{"formula": "trigonal In3Al3N5P", "sg": "P3m1, #156", "xc": "r2SCAN", "volume [Å³/atom]": 14.4}
{"formula": "monoclinic Si5GeN8", "sg": "Pm, #6", "xc": "GLLB-SC", "mean electron mass [m_e]": 0.43}